Calculated properties

Within r2SCAN+rVV10, BaCuB$_{2}$O$_{5}$ (space group No. 5) is found to have a cohesive energy (E$_{c}$) of 6.13 eV/atom.
Within r2SCAN+rVV10, gamma-InSe (space group No. 160) is found to have a cohesive energy (E$_{c}$) of 3.33 eV/atom.
AuCu3-type YPd$_{3}$ was studied in r2SCAN, where its cohesive energy (E$_{c}$) equals 4.98 eV/atom.
Within r2SCAN+rVV10, IrAs$_{3}$ (space group No. 204) is found to have a cohesive energy (E$_{c}$) of 4.68 eV/atom.
Mg$_{3}$Al$_{2}$Si$_{3}$O$_{12}$ garnet was studied in r2SCAN+rVV10, where its cohesive energy (E$_{c}$) equals 6.25 eV/atom.
Within r2SCAN, Be (space group No. 194) is found to have a cohesive energy (E$_{c}$) of 3.80 eV/atom. Experimentally, it has a cohesive energy of 3.36 eV per atom (sublimation energy).
CoB (space group Pnma) was studied in r2SCAN+rVV10, where its cohesive energy (E$_{c}$) equals 5.95 eV/atom.
Bi$_{2}$Hg$_{3}$S$_{2}$Cl$_{8}$ (space group No. 12) was studied in r2SCAN, where its cohesive energy (E$_{c}$) equals 2.37 eV/atom.